DFT results

Within PBE0-D3(BJ)//ωB97X-D3(BJ), the dissociation of an isolated WF4 molecule into WF3 and F⁻ upon capture of a free electron (remark: not checked against measurements; a ground state's spin is unsure) is found to have an Eth (thermochemical, 0 K) of 1.98 eV.

Within rev-vdW-DF2//r2SCAN+rVV10, the reaction Si-H* + BCl3 → Si-BCl2* + HCl (ligand exchange on a hydrogen-ended surface) on silicon (100)-(2×1) surface, dimer dangling bonds each saturated by one H (surface cell area 1.18 nm²) (remark: not checked against measurements) is found to have a ΔE_ads before reaction (negative if bound) of -0.26 eV, an energy change on going from the separated reactants to the separated products of 0.53 eV, a reaction energy to the adsorbed product state, referenced to the separated reactants, before desorption of 0.37 eV and a desorption energy of the gas-phase product of 0.16 eV.

the aqueous cleavage of the Si-N bond of Si(OH)2-NH in the ring Si(OH)2NH(SiH2NH)2 (a cluster model of silicon nitride) by HF with H3O⁺ (3 extra explicit H2O, [preassociated etchant] = 1 M, associative mechanism) was studied in ωB97M-V/SMD//B3LYP-D4 (remark: this method missed its lab check; no saddle was found, so a constrained structure stands in for it), where its ΔEel of the Si–N bond-breaking transition state TS3 vs. separated reactants equals -90.9 kJ/mol.

A surface Rh atom (bonded to 9 Rh, and to C and Ga of the adsorbate; 0.2 Å above the adsorbate-free surface's top heavy atom) beside reacted GaEt3 (split into C2H5Ga (on Rh) and 2 × C2H5 (on Rh)) on uncovered (111) face of rhodium (surface concentration Γ = 1.01 nm⁻²) was studied in RPBE ΔSCF on r2SCAN+rVV10 geometries (remark: its lab check passed, but had no case like this; other products may be lower), where its Rh 3d5/2 core-level binding energy (CLBE, Fermi-level reference, aligned to one measured peak) equals 307.10 eV and its Rh 3d5/2 BE shift from the substrate signal equals -0.11 eV.

wurtzite GaN alloyed with Gd at 16.7% of the cation sites ((0001) layer biaxially strained by 0%, one quasi-random Ga40Gd8N48 structure, one polar domain) was studied in GGA-PBEsol (remark: not checked against measurements), where its elastic tensor component C11 equals 269 GPa, its elastic tensor component C12 equals 125 GPa, its elastic tensor component C13 equals 108 GPa, its elastic tensor component C33 equals 271 GPa and its elastic tensor component C44 equals 70 GPa.

aqueous-phase Si–C bond cleavage by H2O in Si(OH)3-CH2SiH3 (SiC or SiCO cluster model) (3 further explicit waters, in pure water, an alternative to the lowest path found, dissociative path) was studied in ωB97M-V/C-PCM//B3LYP-D4 (remark: this method missed its lab check), where its Gibbs energy of activation at 25 °C taken as the largest increase from the reactants or any preceding minimum equals 206.4 kJ/mol.

Within LAK on r2SCAN geometries, a Zn atom (bonded to 4 O; 2.52 Å from the defect) at interstitial H (charge -1; as a hydroxyl; nearest metals Zn at 2.3 Å, Zn at 2.5 Å, In at 2.5 Å, In at 2.8 Å and Ga at 3.0 Å) in a-InGaZnO (In:Ga:Zn = 3:1:1) (remark: such values missed their lab check; a learned potential made the glass; metals trap two of the electrons, and in HSE06 such forms are almost never as stable as charge +1; includes a lasting rearrangement of the glass) is found to have a nuclear quadrupole coupling constant C_Q of ⁶⁷Zn of 29.5 MHz.

the gas-phase reaction AsH2(SH) → AsH2 + SH was studied in CCSD(T)//PBE0-D3(BJ) (remark: not checked against measurements), where its bond dissociation enthalpy, ΔH_298 equals 247.0 kJ/mol.

Within r2SCAN+rVV10, an anatase cell of 8 TiO2 units in which scandium replaces 2 of the titanium atoms and chlorine replaces 2 of the oxygen atoms (most stable of the configurations tested, unstressed, P1 space group) (remark: not checked against measurements) is found to have an average Ti bond length of 1.918 angstrom, a d_min of Ti bonds of 1.738 angstrom, an effective coordination number (ECoN) of Ti of 5.3, a Δr_max(Ti) from the ideal site of 1.06 angstrom, an average Sc bond length of 2.028 angstrom and a d_min of Sc bonds of 1.961 angstrom.

half-Heusler MgPdSb (F-43m) was studied in HSE06 (remark: not checked against measurements), where its resistivity–mean free path product, constant-λ approximation equals 11.4 ×10⁻¹⁶ Ω m².

H2O* + Cl* → HCl* + OH* on IrAl(110) (Al/Ir termination) was studied in r2SCAN+rVV10//rev-vdW-DF2 (remark: not checked against measurements), where its reaction energy for separately adsorbed reactants and products equals 0.84 eV.

The reaction Hf(MeCp)2Me2 → Hf(MeCp)Me2* + MeCp* (Hf(MeCp)2Me2 = dimethylbis(methylcyclopentadienyl)hafnium) on clean (110) facet of W (1.13 nm² surface unit cell) was studied in RPBE//r2SCAN+rVV10 (remark: not checked against measurements; other bonds change too), where its reaction energy from the separated reactants to the adsorbed products equals 0.83 eV.

O at an interstitial site in amorphous Ga-Zn oxide (Ga:Zn = 2:1 at. ratio) (at a site where it rests at charge 0 as a peroxide ion, with O bonded to Zn at 1.94 Å, Ga at 2.20 Å, and O bonded to Ga at 1.90 Å, Zn at 2.00 Å) was studied in r²SCAN (remark: a learned potential made the glass; not checked against measurements, and a related check on crystals missed; a single hole may be bound too weakly; one site in one model), where its acceptor level (0/−) below Ec equals 0.80 eV, its double acceptor level (−/2−) below Ec equals 1.32 eV, its acceptor ionization energy (0/−) equals 1.24 eV and its double acceptor level (−/2−) above Ev equals 0.72 eV.

The reaction [C4H9S]* + Hf(OiPr)4 → OiPr* + [C4H9S]Hf(OiPr)3 (Hf(OiPr)4 = tetraisopropoxohafnium) at a full inhibitor layer of butanethiol (bound by BuSH → C4H9S* + ½ H2; 6.1 per nm²), less one molecule per cell, on bare Cu(111) (1.48 nm² cell) was studied in optB88-vdW//r2SCAN+rVV10 (remark: not checked against measurements; a surface atom is drawn up, over an unknown barrier; the separated products may be too high), where its ΔEr for non-interacting reactants going to non-interacting products equals 1.85 eV.

Within rev-vdW-DF2, CH3N(C)CH2CH2N(CH2)CH3 on the mixed aluminum/nickel-terminated NiAl (110) surface (remark: this method missed its lab check) is found to have an E_f [CH4(g)/NH3(g)/H2(g) reference] of 6.60 eV.

Within r²SCAN, a Ga atom (bonded to 4 O; 3.13 Å from the defect) at interstitial H (charge -1; as a hydroxyl; nearest metals In at 2.6 Å, In at 2.7 Å, In at 2.9 Å, Ga at 3.1 Å and In at 3.3 Å) in a-InGaZnO4 at a low density of 5.53 g/cm³ (remark: not checked against measurements; a learned potential made the glass; metals trap two of the electrons, and in HSE06 such forms are almost never as stable as charge +1; without the cell's charged background, about 0.2 eV higher per unit of positive charge; with the core hole its sign may differ) is found to have an initial-state contribution to the Ga 1s binding energy shift from the average over Ga atoms in the defect-free film of 0.05 eV and an initial-state gallium 1s core-electron binding energy minus that of the same atom without the defect of 0.14 eV.

conversion of the ring species cyclo[C(CH2CH3)(SiH3)CHCHCHCH]* to cyclo[C(CH2CH3)(SiH2)CHCHCHCH]* with release of H* onto Ni/Si-terminated NiSi(111) was studied in RPBE//rev-vdW-DF2 (remark: no saddle, as the path falls straight to the products), where its forward barrier on the proposed reaction coordinate, measured from the adsorbed reactant equals 0.08 eV and its Ea,app along the proposed path (gas-phase reactant as reference) equals -0.05 eV.

a single Pt-for-Ru substitution in the terminating Al/Ru plane of RuAl(110) was studied in rev-vdW-DF2 (remark: this method missed its lab check on pure metals), where its substitution energy E_sub (Pt on the Ru site, elemental solid reference states) equals -1.69 eV and its segregation energy ΔE_seg referenced to a like site 4.2 Å beneath the surface (negative values favour this site) equals -0.36 eV.

CF2 adsorbed on bare GaN(10-10) (coverage 1.01 per nm², intact) was studied in HSE06-D3//r2SCAN+rVV10 (remark: not checked against measurements; a bond of the surface opens), where its Ead (negative values indicate attraction to the surface) equals -2.64 eV.

Ir (Fm-3m) (under a constant hydrostatic tension of 2 GPa, in tension along [100], other stresses relaxed, stress and strain counted from the hydrostatic state) was studied in r²SCAN, where its volumetric strain at a tensile strain of 1% equals 0.5 %, its volumetric strain at a tensile strain of 2.5% equals 1.2 %, its volumetric strain at a tensile strain of 5% equals 2.4 %, its volumetric strain at a tensile strain of 7.5% equals 3.8 % and its volumetric strain at a tensile strain of 10% equals 5.1 %.

The Sc_In defect in ZB indium arsenide (charge state q = 0) was studied in r2SCAN + T-matrix and Boltzmann transport (remark: this method missed its lab check; the host's gap nearly or wholly closes in this functional), where its κ_lat(300 K) at a defect concentration of 1×10¹⁷ cm⁻³ equals 24.2 W m⁻¹ K⁻¹, its lattice component of the thermal conductivity at 300 K with 1 × 10¹⁸ defects per cm³ equals 24.0 W m⁻¹ K⁻¹, its kL (300 K, defect conc. 1e19 cm⁻³) equals 22.4 W m⁻¹ K⁻¹, its lattice thermal conductivity at 300 K for a defect concentration of 1 × 10²⁰ cm⁻³ equals 15.3 W m⁻¹ K⁻¹ and its lattice part of the thermal conductivity at 300 K with 1 × 10²¹ defects per cm³ equals 6.83 W m⁻¹ K⁻¹.

the gas-phase silylation reaction Rh(CH2CHCH2)3 + SiH2Cl2 → Rh(CH2CHCH2)2(SiHCl2) + CH3CHCH2 was studied in ωB97M-V//ωB97X-D3(BJ) (remark: not checked against measurements), where its enthalpic barrier at 298 K from infinitely separated reactants along the singlet reaction path equals 29.9 kJ/mol.

Within rev-vdW-DF2, solid Ru(C5H4F)2 (C5H4F has SMILES Fc1cc[cH-]c1) (molecular crystal, space group P21/c, 4 formula units per primitive cell, hypothetical packing copied from the Fe analogue) (remark: this method missed its lab check on differences between like compounds; melting and decomposition are ignored; this method overstates metal-organics' vapor pressures, on average over tenfold; this functional's sublimation energies depend on the pseudopotentials) is found to have a base-10 logarithm of the vapor pressure in Pa at 25 °C of -0.2, a base-10 logarithm of the vapor pressure in Pa at 75 °C of 2.1, a base-10 logarithm of the vapor pressure in Pa at 125 °C of 3.8 and a T_sub at a vapor pressure of 1 Torr of 348 K.

Ga on Ta's site in ferroelectric LiTaO3 (R3c) was studied in DD-RSH-CAM (remark: the carriers may be the host's own; a charge may not be stable), where its transition level (4+/3+) above Ev equals 0.77 eV and its transition level (4+/3+) below Ec equals 5.85 eV.